Relaxed structures from a DFT study of one He atom in silicon-rich hydrogenated amorphous silicon nitride (SiN:H) with 13% H (modelled as Si52N56H16)

They can include metastable forms, forms that only their symmetry keeps from distorting, and reference structures, such as a clean host or a free molecule. Many lattices were held, and may come from another functional. Learned potentials proposed many of the starting structures, and made any amorphous part.

A cell of the film with one added He (16 H, 1 He, 56 N and 52 Si atoms), relaxed in r2SCAN+rVV10:
125
Lattice="11.2671 -0.0066 -0.0688 -0.0067 11.2445 -0.048 -0.0685 -0.0476 11.0235" pbc="T T T"
H 11.211 4.314 0.214
Si 9.153 6.744 0.156
H 5.377 8.696 0.262
H 9.606 1.242 0.545
Si 2.038 0.142 0.565
H 0.587 0.395 0.58
N 2.829 1.644 0.595
N 4.843 5.905 0.596
Si 2.321 7.409 0.617
Si 3.491 4.778 0.747
N 7.723 5.976 0.743
Si 0.167 8.425 0.8
Si 8.188 1.154 0.928
H 10.224 10.805 1.157
N 7.531 2.687 1.364
N 2.242 5.819 1.375
N 5.087 0.756 1.498
N 10.062 7.551 1.468
N 3.553 8.188 1.724
N 4.094 3.596 1.921
Si 3.811 1.877 2.006
Si 4.744 6.98 1.96
N 2.334 10.556 2.007
H 0.057 3.862 2.132
N 10.437 10.801 2.158
N 7.767 0.182 2.274
Si 7.279 5.97 2.406
N 6.302 7.406 2.415
Si 0.688 9.973 2.353
Si 6.107 0.27 2.754
Si 3.578 9.558 2.811
Si 7.319 2.957 3.095
N 6.544 4.533 3.057
Si 2.45 5.921 3.094
N 5.401 9.978 3.14
Si 9.015 10.685 3.084
Si 9.428 7.679 3.199
Si 4.847 4.443 3.292
N 4.164 6.013 3.289
N 8.35 9.078 3.342
N 8.624 6.164 3.366
Si 6.609 8.707 3.476
Si 0.418 3.854 3.557
H 0.682 9.268 3.618
N 3.327 1.488 3.712
N 6.144 1.751 3.741
N 2.009 4.427 3.788
H 1.149 11.199 3.936
N 1.648 7.09 4.043
N 8.794 3.155 4.103
N 0.247 2.286 4.231
Si 1.677 1.248 4.404
N 10.804 5.015 4.384
Si 9.092 4.891 4.457
N 9.384 0.324 4.569
Si 4.759 2.01 4.748
N 10.375 7.699 4.673
N 4.487 3.716 4.814
Si 2.334 8.528 4.826
Si 9.94 1.928 4.913
Si 0.281 6.476 4.948
H 5.649 7.291 5.008
N 6.328 8.051 5.01
Si 2.869 4.234 5.288
H 8.51 5.2 5.779
N 1.057 9.427 5.768
Si 9.005 10.53 5.855
Si 10.588 8.845 5.972
N 7.233 10.467 6.042
N 1.812 1.071 6.11
N 3.343 7.802 6.119
H 7.648 1.732 6.249
N 5.093 1.334 6.345
Si 6.407 8.979 6.432
He 5.985 5.478 6.486
Si 2.65 6.248 6.59
N 0.888 6.461 6.551
H 10.38 4.501 6.718
Si 6.71 0.738 6.815
N 10.23 1.933 6.784
Si 2.135 2.666 6.77
Si 1.655 10.732 6.755
H 8.023 7.401 6.97
Si 4.154 8.881 7.222
N 3.193 10.318 7.448
Si 10.187 0.271 7.544
Si 4.218 2.273 7.537
N 7.402 8.042 7.467
Si 10.694 3.407 7.632
N 10.326 8.192 7.657
H 7.46 3.436 7.912
N 1.166 3.411 8.017
N 0.471 10.857 8.029
H 5.069 3.362 8.069
Si 0.369 7.09 8.08
N 2.927 5.881 8.282
H 5.789 5.934 8.617
N 1.548 8.195 8.665
N 4.269 8.232 8.84
N 9.151 10.727 8.772
N 3.369 1.478 8.864
Si 7.834 0.603 9.036
Si 1.851 4.704 8.991
Si 3.445 11.03 8.993
Si 8.211 2.935 9.106
N 9.79 3.694 9.101
Si 7.142 7.75 9.108
Si 9.631 9.037 9.13
N 0.424 5.735 9.262
N 6.507 6.154 9.307
Si 2.9 7.343 9.32
Si 0.964 9.693 9.278
N 4.941 10.708 9.746
Si 5.411 9.036 9.869
N 8.625 7.897 9.963
Si 10.429 4.975 10.149
N 2.247 10.465 10.099
Si 3.512 2.422 10.283
N 2.863 4.019 10.283
N 10.942 9.223 10.256
N 5.246 2.308 10.458
N 7.229 0.385 10.665
Si 6.272 5.451 10.836
Si 5.553 0.652 10.875
Si 6.666 3.24 10.901

A cell of the film with one added He (16 H, 1 He, 56 N and 52 Si atoms), relaxed in r2SCAN+rVV10:
125
Lattice="11.2671 -0.0066 -0.0688 -0.0067 11.2445 -0.048 -0.0685 -0.0476 11.0235" pbc="T T T"
H 11.188 4.309 0.2
Si 9.152 6.752 0.155
H 5.382 8.697 0.262
Si 2.058 0.123 0.582
H 0.606 0.335 0.634
H 9.607 1.236 0.551
N 2.826 1.638 0.602
N 4.843 5.904 0.592
Si 2.323 7.41 0.618
Si 3.49 4.778 0.747
N 7.722 5.98 0.737
Si 0.171 8.43 0.802
Si 8.189 1.153 0.929
H 10.225 10.801 1.165
N 7.532 2.687 1.362
N 2.242 5.819 1.375
N 5.088 0.755 1.501
N 10.063 7.557 1.467
N 3.558 8.185 1.725
N 4.094 3.596 1.922
Si 3.813 1.878 2.01
Si 4.747 6.977 1.957
N 2.355 10.549 2.025
H 0.061 3.863 2.13
N 10.438 10.797 2.166
N 7.767 0.182 2.275
Si 7.281 5.971 2.401
N 6.304 7.406 2.414
Si 0.696 9.978 2.354
Si 6.108 0.27 2.758
Si 3.588 9.548 2.823
Si 7.32 2.958 3.093
N 6.546 4.534 3.052
Si 2.452 5.922 3.094
N 5.406 9.976 3.147
Si 9.014 10.684 3.087
Si 9.43 7.681 3.197
Si 4.85 4.445 3.292
N 4.166 6.013 3.286
N 8.35 9.078 3.343
N 8.627 6.165 3.361
Si 6.611 8.703 3.478
Si 0.42 3.856 3.556
H 0.688 9.266 3.616
N 3.33 1.495 3.717
N 6.146 1.752 3.743
N 2.011 4.427 3.788
H 1.151 11.204 3.934
N 1.651 7.089 4.044
N 8.796 3.156 4.099
N 0.248 2.288 4.232
Si 1.679 1.252 4.407
N 10.804 5.018 4.381
Si 9.092 4.892 4.453
N 9.381 0.326 4.571
N 10.376 7.701 4.673
Si 4.763 2.015 4.752
N 4.495 3.724 4.82
Si 2.337 8.526 4.829
Si 9.94 1.93 4.911
Si 0.282 6.478 4.947
H 5.677 7.264 5.016
N 6.33 8.047 5.011
Si 2.872 4.237 5.289
H 8.497 5.202 5.771
N 1.06 9.428 5.768
Si 9.004 10.531 5.856
Si 10.59 8.847 5.972
N 7.232 10.466 6.045
N 1.811 1.073 6.111
N 3.343 7.8 6.123
H 7.648 1.73 6.247
N 5.094 1.34 6.349
Si 6.407 8.977 6.432
Si 2.649 6.248 6.593
N 0.887 6.464 6.551
H 10.378 4.505 6.692
Si 6.71 0.738 6.818
N 10.228 1.938 6.783
Si 2.133 2.67 6.769
Si 1.656 10.733 6.756
H 8.019 7.394 6.966
Si 4.154 8.88 7.224
N 3.195 10.319 7.449
Si 10.189 0.274 7.542
Si 4.214 2.276 7.541
N 7.4 8.036 7.464
Si 10.686 3.422 7.617
N 10.326 8.196 7.657
H 7.435 3.427 7.907
N 1.159 3.425 8.005
N 0.473 10.859 8.029
H 5.06 3.368 8.074
Si 0.369 7.095 8.08
N 2.926 5.883 8.285
H 5.827 5.91 8.586
N 1.549 8.198 8.666
N 4.269 8.233 8.842
N 9.154 10.733 8.773
N 3.364 1.478 8.866
Si 7.837 0.608 9.036
Si 1.847 4.707 8.991
Si 3.446 11.03 8.994
Si 8.203 2.943 9.097
N 9.768 3.727 9.075
Si 7.143 7.749 9.105
Si 9.633 9.042 9.131
N 0.423 5.741 9.262
N 6.516 6.149 9.299
Si 2.9 7.344 9.322
Si 0.965 9.696 9.279
N 4.942 10.708 9.748
Si 5.413 9.036 9.868
N 8.623 7.906 9.963
He 0.272 1.896 10.149
Si 10.418 4.986 10.138
N 2.248 10.465 10.102
Si 3.508 2.419 10.288
N 2.854 4.015 10.285
N 10.943 9.227 10.257
N 5.242 2.308 10.462
N 7.23 0.388 10.664
Si 6.272 5.45 10.83
Si 5.554 0.652 10.877
Si 6.664 3.24 10.9

A cell of the film with one added He (16 H, 1 He, 56 N and 52 Si atoms), relaxed in r2SCAN+rVV10:
125
Lattice="11.2671 -0.0066 -0.0688 -0.0067 11.2445 -0.048 -0.0685 -0.0476 11.0235" pbc="T T T"
H 11.232 4.301 0.208
Si 9.159 6.731 0.152
H 5.336 8.666 0.246
Si 2.039 0.143 0.567
H 0.588 0.395 0.581
H 9.609 1.25 0.552
N 2.83 1.645 0.599
N 4.843 5.907 0.597
Si 2.321 7.411 0.617
Si 3.492 4.78 0.749
N 7.717 5.984 0.737
Si 0.165 8.428 0.798
He 7.59 9.252 0.79
Si 8.191 1.165 0.934
H 10.223 10.814 1.162
N 7.531 2.697 1.366
N 2.241 5.82 1.375
N 5.089 0.758 1.502
N 10.055 7.558 1.463
N 3.552 8.19 1.727
N 4.095 3.599 1.924
Si 3.813 1.881 2.009
Si 4.744 6.982 1.962
N 2.335 10.558 2.009
H 0.055 3.866 2.136
N 10.437 10.803 2.163
N 7.772 0.202 2.288
Si 7.278 5.974 2.403
N 6.301 7.409 2.419
Si 0.688 9.975 2.352
Si 6.11 0.277 2.761
Si 3.579 9.561 2.813
Si 7.319 2.963 3.098
N 6.545 4.538 3.058
Si 2.45 5.923 3.094
N 5.405 9.982 3.143
Si 9.016 10.692 3.093
Si 9.427 7.684 3.198
Si 4.849 4.448 3.295
N 4.163 6.016 3.289
N 8.625 6.167 3.361
N 8.35 9.084 3.353
Si 6.609 8.707 3.483
Si 0.417 3.857 3.561
H 0.684 9.269 3.616
N 3.328 1.495 3.716
N 6.143 1.759 3.745
N 2.008 4.43 3.791
H 1.151 11.204 3.936
N 1.648 7.092 4.042
N 8.794 3.158 4.106
N 0.247 2.289 4.236
Si 1.678 1.252 4.408
N 10.802 5.018 4.387
Si 9.089 4.895 4.457
N 9.387 0.328 4.577
N 10.376 7.703 4.67
Si 4.76 2.017 4.754
N 4.493 3.726 4.822
Si 2.334 8.53 4.825
Si 9.94 1.932 4.918
Si 0.281 6.479 4.947
H 5.671 7.267 5.017
N 6.326 8.049 5.013
Si 2.87 4.239 5.292
H 8.496 5.207 5.775
N 1.059 9.431 5.767
Si 9.005 10.53 5.858
Si 10.591 8.849 5.969
N 7.232 10.466 6.044
N 1.812 1.074 6.112
N 3.341 7.804 6.117
N 5.095 1.338 6.348
H 7.649 1.731 6.252
Si 6.405 8.979 6.432
N 0.889 6.462 6.55
Si 2.65 6.25 6.59
H 10.378 4.501 6.721
Si 6.71 0.738 6.819
N 10.231 1.934 6.788
Si 2.138 2.669 6.773
Si 1.655 10.735 6.757
H 8.015 7.395 6.958
Si 4.152 8.883 7.218
Si 10.186 0.27 7.547
Si 4.22 2.274 7.542
N 7.396 8.034 7.461
N 3.193 10.32 7.45
Si 10.695 3.407 7.634
N 10.331 8.194 7.648
H 7.465 3.434 7.911
N 1.167 3.412 8.018
N 0.471 10.859 8.031
H 5.069 3.365 8.073
Si 0.37 7.09 8.078
N 2.927 5.882 8.282
H 5.806 5.904 8.589
N 1.548 8.196 8.665
N 4.27 8.229 8.83
N 9.148 10.72 8.774
N 3.372 1.476 8.868
Si 7.837 0.602 9.04
Si 1.852 4.705 8.992
Si 3.449 11.027 8.996
Si 8.214 2.934 9.106
N 9.793 3.69 9.105
Si 7.147 7.731 9.1
Si 9.634 9.026 9.12
N 0.424 5.735 9.262
N 6.504 6.139 9.296
Si 2.901 7.343 9.319
Si 0.965 9.694 9.278
N 4.946 10.702 9.752
N 8.645 7.858 9.928
Si 5.409 9.024 9.864
N 2.248 10.464 10.101
Si 10.438 4.965 10.153
Si 3.513 2.422 10.286
N 2.864 4.02 10.284
N 10.939 9.222 10.252
N 5.246 2.308 10.461
N 7.232 0.396 10.67
Si 6.268 5.449 10.831
Si 5.555 0.652 10.879
Si 6.666 3.24 10.901

A cell of the film with one added He (16 H, 1 He, 56 N and 52 Si atoms), relaxed in r2SCAN+rVV10:
125
Lattice="11.2671 -0.0066 -0.0688 -0.0067 11.2445 -0.048 -0.0685 -0.0476 11.0235" pbc="T T T"
H 11.229 4.325 0.231
Si 9.153 6.741 0.152
H 5.366 8.7 0.267
H 9.605 1.24 0.543
Si 2.038 0.146 0.567
H 0.587 0.401 0.584
N 2.831 1.646 0.597
N 4.842 5.905 0.6
Si 2.321 7.409 0.619
N 7.719 5.978 0.736
Si 3.491 4.78 0.75
Si 0.168 8.426 0.799
Si 8.188 1.153 0.927
H 10.226 10.805 1.155
N 7.53 2.687 1.361
N 2.241 5.82 1.377
N 5.087 0.756 1.501
N 10.063 7.55 1.463
N 3.553 8.189 1.727
N 4.095 3.598 1.925
Si 3.813 1.88 2.008
Si 4.744 6.981 1.963
N 2.335 10.558 2.008
H 0.058 3.864 2.137
N 10.438 10.801 2.156
N 7.767 0.184 2.276
Si 7.28 5.97 2.4
N 6.303 7.405 2.417
Si 0.689 9.974 2.352
Si 6.107 0.27 2.757
Si 3.578 9.559 2.813
Si 7.32 2.956 3.092
N 6.547 4.533 3.054
Si 2.451 5.922 3.096
N 5.402 9.978 3.143
Si 9.016 10.684 3.082
Si 9.43 7.678 3.194
Si 4.851 4.446 3.294
N 4.164 6.015 3.291
N 8.351 9.077 3.337
N 8.629 6.16 3.355
Si 6.61 8.705 3.477
Si 0.42 3.854 3.562
H 0.682 9.27 3.618
N 3.33 1.493 3.715
N 6.145 1.752 3.742
N 2.01 4.428 3.792
H 1.154 11.2 3.937
N 1.647 7.09 4.045
N 8.8 3.148 4.092
N 0.251 2.285 4.233
Si 1.681 1.249 4.407
Si 9.089 4.884 4.446
N 10.802 5.013 4.391
N 9.388 0.321 4.568
N 10.373 7.698 4.672
Si 4.763 2.014 4.751
N 4.496 3.724 4.821
Si 2.332 8.529 4.827
Si 9.943 1.925 4.911
Si 0.279 6.476 4.95
H 5.682 7.267 5.02
N 6.332 8.053 5.013
Si 2.873 4.239 5.292
H 8.472 5.183 5.75
N 1.055 9.429 5.768
Si 9.003 10.528 5.853
Si 10.586 8.846 5.972
N 7.229 10.474 6.033
N 1.815 1.074 6.111
N 3.339 7.805 6.121
N 5.096 1.337 6.346
H 7.651 1.739 6.253
Si 6.397 8.992 6.43
Si 2.649 6.251 6.591
N 0.886 6.462 6.553
H 10.378 4.484 6.731
Si 6.712 0.742 6.814
N 10.234 1.925 6.785
Si 2.143 2.667 6.77
Si 1.652 10.735 6.756
H 8.018 7.444 6.963
Si 4.148 8.886 7.223
Si 10.185 0.266 7.543
Si 4.224 2.277 7.54
N 7.389 8.063 7.472
N 3.189 10.322 7.45
Si 10.703 3.39 7.642
N 10.328 8.197 7.657
H 7.49 3.449 7.918
He 8.814 5.786 7.856
N 1.175 3.409 8.017
N 0.469 10.858 8.03
H 5.078 3.364 8.071
Si 0.369 7.092 8.082
N 2.928 5.884 8.283
H 5.787 5.937 8.602
N 1.547 8.196 8.668
N 4.267 8.238 8.841
N 9.149 10.726 8.773
N 3.371 1.483 8.864
Si 7.831 0.6 9.036
Si 1.854 4.705 8.991
Si 3.442 11.034 8.994
Si 8.225 2.927 9.114
N 9.818 3.657 9.127
Si 7.134 7.758 9.112
Si 9.63 9.037 9.129
N 0.423 5.732 9.261
N 6.491 6.164 9.305
Si 2.9 7.344 9.322
Si 0.963 9.695 9.278
N 4.937 10.712 9.749
Si 5.405 9.041 9.875
N 8.623 7.895 9.958
N 2.244 10.469 10.1
Si 10.44 4.963 10.158
Si 3.514 2.425 10.285
N 2.865 4.022 10.285
N 10.94 9.224 10.255
N 5.248 2.31 10.46
N 7.227 0.381 10.666
Si 6.267 5.453 10.83
Si 5.553 0.654 10.878
Si 6.668 3.242 10.899

A cell of the film with one added He (16 H, 1 He, 56 N and 52 Si atoms), relaxed in r2SCAN+rVV10:
125
Lattice="11.2671 -0.0066 -0.0688 -0.0067 11.2445 -0.048 -0.0685 -0.0476 11.0235" pbc="T T T"
Si 9.168 6.713 0.146
H 11.225 4.283 0.202
H 5.393 8.665 0.25
H 9.621 1.212 0.534
Si 2.053 0.112 0.554
H 0.602 0.366 0.569
N 2.844 1.613 0.585
N 4.857 5.874 0.586
Si 2.336 7.378 0.606
Si 3.506 4.748 0.737
N 7.738 5.945 0.732
Si 0.182 8.395 0.79
Si 8.203 1.124 0.917
H 10.239 10.773 1.145
N 7.545 2.657 1.353
N 2.256 5.788 1.364
N 5.101 0.725 1.487
N 10.077 7.52 1.457
N 3.568 8.158 1.713
N 4.108 3.566 1.911
Si 3.826 1.847 1.995
Si 4.758 6.949 1.95
N 2.349 10.526 1.996
H 0.069 3.834 2.122
N 10.452 10.77 2.146
N 7.782 0.152 2.263
Si 0.703 9.943 2.342
Si 7.293 5.94 2.395
N 6.316 7.375 2.405
Si 6.122 0.24 2.744
Si 3.593 9.528 2.801
N 6.558 4.503 3.047
Si 7.333 2.927 3.084
Si 2.464 5.89 3.083
N 5.416 9.948 3.129
Si 9.03 10.654 3.072
Si 9.443 7.648 3.188
Si 4.862 4.413 3.282
N 4.178 5.982 3.279
N 8.365 9.047 3.329
N 8.639 6.133 3.355
Si 0.431 3.823 3.547
Si 6.624 8.677 3.464
H 0.696 9.239 3.608
N 3.342 1.457 3.701
N 6.159 1.72 3.73
N 2.022 4.396 3.777
H 1.164 11.168 3.925
N 1.662 7.059 4.032
N 8.809 3.123 4.091
N 0.262 2.254 4.22
Si 1.692 1.217 4.394
Si 9.105 4.859 4.447
N 10.817 4.984 4.376
N 9.4 0.292 4.558
Si 4.774 1.979 4.738
N 10.389 7.668 4.663
N 4.502 3.686 4.805
Si 2.348 8.497 4.816
Si 9.955 1.897 4.902
Si 0.295 6.446 4.938
H 5.673 7.255 4.995
N 6.344 8.022 4.998
Si 2.883 4.204 5.278
H 8.516 5.168 5.767
N 1.071 9.396 5.758
Si 9.02 10.499 5.844
Si 10.602 8.814 5.962
N 7.248 10.436 6.032
N 1.826 1.041 6.099
N 3.357 7.771 6.108
H 7.662 1.702 6.238
N 5.107 1.303 6.334
Si 6.422 8.949 6.421
He 5.815 5.562 6.505
N 0.901 6.431 6.541
Si 2.664 6.217 6.58
H 10.393 4.471 6.708
Si 1.669 10.702 6.745
Si 6.725 0.707 6.805
N 10.244 1.903 6.773
Si 2.149 2.636 6.76
H 8.029 7.363 6.956
Si 4.168 8.85 7.211
N 3.207 10.287 7.438
Si 10.202 0.24 7.533
Si 4.233 2.243 7.526
N 7.415 8.009 7.455
Si 10.708 3.376 7.621
N 10.34 8.162 7.647
H 7.473 3.405 7.901
N 1.18 3.38 8.006
N 0.485 10.826 8.018
H 5.083 3.332 8.058
Si 0.383 7.06 8.07
N 2.942 5.851 8.272
H 5.805 5.902 8.607
N 1.563 8.164 8.655
N 4.284 8.201 8.829
N 9.165 10.697 8.761
N 3.384 1.448 8.853
Si 7.848 0.572 9.025
Si 1.865 4.674 8.981
Si 3.46 10.999 8.982
Si 8.225 2.904 9.095
N 9.804 3.663 9.09
Si 7.157 7.719 9.096
Si 9.646 9.006 9.12
N 0.438 5.704 9.252
N 6.521 6.125 9.298
Si 2.915 7.312 9.31
Si 0.979 9.663 9.267
N 4.955 10.677 9.736
Si 5.426 9.006 9.857
N 8.639 7.866 9.952
Si 10.443 4.944 10.138
N 2.261 10.435 10.088
N 10.956 9.193 10.245
Si 3.527 2.391 10.273
N 2.877 3.989 10.272
N 5.261 2.277 10.448
N 7.243 0.355 10.654
Si 6.287 5.421 10.826
Si 5.568 0.621 10.864
Si 6.68 3.21 10.89

A cell of the film with one added He (16 H, 1 He, 56 N and 52 Si atoms), relaxed in r2SCAN+rVV10:
125
Lattice="11.2671 -0.0066 -0.0688 -0.0067 11.2445 -0.048 -0.0685 -0.0476 11.0235" pbc="T T T"
H 11.22 4.317 0.221
Si 9.156 6.745 0.162
H 5.387 8.713 0.254
Si 2.045 0.156 0.563
H 0.593 0.403 0.56
H 9.604 1.277 0.58
N 2.826 1.663 0.596
N 4.842 5.922 0.595
Si 2.326 7.42 0.613
Si 3.491 4.791 0.745
N 7.717 5.991 0.744
Si 0.175 8.423 0.81
Si 8.189 1.18 0.965
H 10.215 10.785 1.117
N 7.521 2.717 1.353
N 2.24 5.831 1.37
N 5.054 0.728 1.461
N 10.067 7.549 1.475
N 3.554 8.206 1.72
N 4.092 3.614 1.917
Si 3.82 1.895 2.008
Si 4.741 6.996 1.961
N 2.324 10.569 2.009
H 0.041 3.878 2.134
N 10.428 10.807 2.117
N 7.768 0.252 2.353
Si 7.273 5.996 2.406
N 6.297 7.431 2.415
Si 0.679 9.984 2.352
Si 6.073 0.298 2.73
Si 3.568 9.571 2.812
Si 7.284 2.993 3.067
N 6.532 4.569 3.055
Si 2.442 5.935 3.09
Si 9.04 10.689 3.089
Si 9.429 7.681 3.204
N 5.401 10.004 3.152
Si 4.837 4.458 3.296
N 4.154 6.03 3.286
N 8.355 9.09 3.329
N 8.62 6.168 3.37
Si 6.612 8.73 3.474
N 5.993 1.86 3.603
Si 0.409 3.865 3.557
H 0.649 9.301 3.63
N 3.298 1.507 3.711
N 1.996 4.444 3.788
H 1.127 11.202 3.937
N 1.634 7.099 4.042
N 8.764 3.132 4.104
N 0.248 2.297 4.226
Si 1.664 1.248 4.4
N 10.785 5.01 4.397
Si 9.071 4.878 4.458
N 9.522 0.263 4.587
He 7.486 0.945 4.71
Si 4.722 2.041 4.741
N 10.367 7.699 4.684
N 4.468 3.75 4.829
Si 2.328 8.531 4.829
Si 9.966 1.911 4.918
Si 0.271 6.474 4.953
H 5.69 7.289 5.012
N 6.344 8.072 5.008
Si 2.85 4.255 5.294
H 8.472 5.185 5.775
N 1.058 9.427 5.775
Si 9.037 10.515 5.885
Si 10.595 8.835 5.99
N 1.806 1.075 6.107
N 3.345 7.807 6.115
N 7.263 10.469 6.113
N 5.117 1.353 6.333
Si 6.426 8.977 6.444
H 7.675 1.738 6.463
Si 2.646 6.258 6.591
N 0.883 6.469 6.555
H 10.373 4.505 6.732
N 10.244 1.934 6.792
Si 2.132 2.67 6.768
Si 1.659 10.735 6.757
Si 6.701 0.721 6.912
H 8.009 7.354 6.958
Si 4.162 8.883 7.217
N 3.202 10.323 7.441
Si 4.222 2.284 7.527
N 7.404 8.005 7.46
Si 10.205 0.274 7.563
Si 10.697 3.409 7.64
N 10.332 8.19 7.674
H 7.472 3.428 7.922
N 1.169 3.414 8.021
N 0.488 10.862 8.043
H 5.06 3.382 8.062
Si 0.375 7.091 8.091
N 2.928 5.887 8.28
H 5.843 5.904 8.583
N 1.557 8.198 8.668
N 4.277 8.233 8.835
N 9.169 10.733 8.799
N 3.377 1.484 8.857
Si 1.856 4.708 8.993
Si 3.457 11.034 8.985
Si 7.851 0.595 9.089
Si 8.218 2.934 9.118
N 9.798 3.69 9.114
Si 7.155 7.742 9.105
Si 9.646 9.037 9.145
N 0.429 5.736 9.269
N 6.523 6.147 9.304
Si 2.909 7.346 9.32
Si 0.981 9.696 9.288
N 4.963 10.711 9.718
Si 5.423 9.037 9.856
N 8.632 7.902 9.97
N 2.269 10.467 10.103
Si 10.435 4.975 10.158
Si 3.517 2.427 10.28
N 2.873 4.029 10.279
N 10.957 9.224 10.266
N 5.254 2.306 10.448
N 7.241 0.372 10.712
Si 6.269 5.46 10.836
Si 5.558 0.648 10.861
Si 6.661 3.251 10.889

A cell of the film with one added He (16 H, 1 He, 56 N and 52 Si atoms), relaxed in r2SCAN+rVV10:
125
Lattice="10.9977 -0.0205 -0.093 -0.0211 11.4647 -0.0557 -0.0921 -0.0551 11.6884" pbc="T T T"
N 9.825 7.194 -0.097
N 7.199 10.766 -0.035
Si 2.01 4.709 0.111
N 1.171 1.127 0.283
Si 5.149 3.738 0.321
N 2.971 8.427 0.263
Si 8.829 11.139 0.364
Si 5.828 11.385 0.82
N 8.83 1.364 0.917
Si 7.416 5.649 0.9
Si 7.763 2.761 0.987
Si 8.788 8.193 0.961
Si 4.549 8.563 0.956
H 4.416 2.711 1.102
N 8.642 4.29 1.064
Si 1.527 8.299 1.23
N 0.935 9.945 1.209
N 5.747 5.123 1.292
N 3.015 4.784 1.638
N 9.268 9.806 1.574
N 4.875 10.15 1.62
Si 1.071 1.547 1.954
N 7.984 6.964 1.985
N 0.745 3.297 2.094
Si 10.131 4.114 2.139
Si 4.429 5.755 2.201
N 4.307 7.5 2.335
Si 10.747 10.25 2.343
N 10.844 0.505 2.544
N 6.868 2.612 2.53
Si 9.392 1.331 2.565
Si 6.6 0.932 2.869
Si 2.177 3.919 2.93
N 10.258 5.673 2.861
N 1.584 7.737 2.853
Si 4.247 10.907 3.073
N 9.478 2.93 3.19
N 8.204 0.466 3.399
Si 8.664 6.239 3.419
Si 2.695 1.12 3.582
Si 3.153 8.082 3.575
Si 0.671 6.449 3.689
H -0.042 9.607 3.73
Si 7.896 3.282 3.785
N 7.533 4.952 3.907
N 4.582 5.41 3.877
N 3.044 2.789 4.037
N 1.771 5.175 3.973
N 3.524 9.666 4.025
N 5.497 0.321 4.085
H 6.685 8.271 4.5
Si 6.012 5.11 4.784
Si 3.158 5.655 4.829
N 8.955 7.156 4.881
N 2.269 0.324 5.125
Si 8.432 0.756 5.063
N 2.96 7.297 5.111
N 7.898 2.405 5.285
H 9.843 0.604 5.435
N 5.516 3.604 5.51
Si 3.801 3.198 5.613
Si 10.523 6.576 5.583
Si 7.409 7.576 5.593
Si 3.067 10.328 5.566
N 7.42 11.011 5.702
Si 5.825 0.071 5.799
H 9.49 9.599 5.755
H 10.2 5.173 5.981
H -0.059 10.642 6.033
N 6.441 6.226 6.058
H 0.658 2.15 6.174
N 3.234 4.727 6.204
Si 6.721 2.845 6.447
Si 1.801 1.276 6.514
N 4.533 10.61 6.453
Si 2.211 7.664 6.617
N 2.069 9.363 6.619
Si 8.413 10.036 6.633
N 6.062 1.382 6.933
N 3.239 2.163 6.908
N 0.563 7.171 6.981
N 7.604 8.56 6.985
Si 0.642 10.216 7.229
N 7.079 3.99 7.707
Si 3.913 5.315 7.662
Si 6.236 5.542 7.666
N 1.416 0.202 7.836
N 3.241 6.923 7.802
N 8.86 11.032 7.988
H 8.216 0.32 8.209
H 7.971 3.951 8.197
Si 4.571 10.496 8.23
He 0.464 4.508 8.336
N 10.669 9.297 8.314
Si 6.896 8.327 8.502
Si 5.608 1.122 8.578
Si 3.657 2.448 8.606
Si 0.003 7.622 8.582
H 9.77 6.808 8.723
N 5.228 8.906 8.67
N 3.497 4.131 8.871
N 6.806 6.652 8.939
Si 3.982 7.749 9.12
Si 2.478 11.407 9.121
Si 9.394 10.051 9.288
H 6.798 1.266 9.46
N 7.95 9.061 9.658
N 2.668 1.601 9.75
H 0.213 2.578 10
N 0.998 7.501 10.007
N 4.486 6.354 10.133
Si 2.303 8.665 10.341
N 1.758 10.336 10.269
Si 3.724 4.835 10.431
H 6.734 2.839 10.48
Si 6.13 6.59 10.634
H 9.202 7.01 10.726
Si 1.451 2.341 10.807
N 9.94 10.778 10.783
Si 7.205 9.055 11.241
N 6.5 2.885 11.465
Si 0.419 6.756 11.52
N 5.744 8.168 11.47
Si 0.644 10.893 11.465
H 4.889 0.569 11.583
